Calculated properties

crystal	system	method	remark	energy above the perovskite phase [meV per formula unit]
4H hexagonal LaGaO3	stress-free	HSE06 on r²SCAN+rVV10 geometries	not checked against measurements; the 4H hexagonal cell's phonons weren't tested	406.2
ilmenite phase of SrHfO$_{3}$	fully optimized at 0 GPa	r²SCAN+rVV10	not checked against measurements; the ilmenite-type cell's phonons weren't tested	492.9
ilmenite phase of BaCeO$_{3}$	fully optimized at 0 GPa	HSE06 on r²SCAN+rVV10 geometries	not checked against measurements; the ilmenite-type cell's phonons weren't tested	257.1
4-layer hexagonal (4H) form of BaZrO$_{3}$	fully optimized at 0 GPa	r²SCAN+rVV10	not checked against measurements; the 4H hexagonal cell's phonons weren't tested	707.5
defect pyrochlore phase of SrTiO$_{3}$	fully optimized at 0 GPa	DFT (PBEsol)	not checked against measurements; the defect-pyrochlore cell's phonons weren't tested	1903.7
ilmenite-type SrSnO3	stress-free	HSE06 on r²SCAN+rVV10 geometries	not checked against measurements; the ilmenite-type cell's phonons weren't tested	222.1
ilmenite phase of NdGaO$_{3}$	fully optimized at 0 GPa	DFT-LDA	not checked against measurements; the ilmenite-type cell's phonons weren't tested	1059.2
4-layer hexagonal (4H) form of PbHfO$_{3}$	fully optimized at 0 GPa	DFT-LDA	not checked against measurements; the 4H hexagonal cell's phonons weren't tested	478.2
ilmenite phase of LaScO$_{3}$	fully optimized at 0 GPa	r²SCAN+rVV10	not checked against measurements; the ilmenite-type cell's phonons weren't tested	764.9
4-layer hexagonal (4H) form of CdTiO$_{3}$	fully optimized at 0 GPa	DFT (PBEsol)	not checked against measurements; the 4H hexagonal cell's phonons weren't tested	221.5
4-layer hexagonal (4H) form of NaTaO$_{3}$	fully optimized at 0 GPa	HSE06 on r²SCAN+rVV10 geometries	not checked against measurements; the 4H hexagonal cell's phonons weren't tested	586.9
4-layer hexagonal (4H) form of SrGeO$_{3}$	fully optimized at 0 GPa	DFT (PBEsol)	not checked against measurements; the 4H hexagonal cell's phonons weren't tested	61.0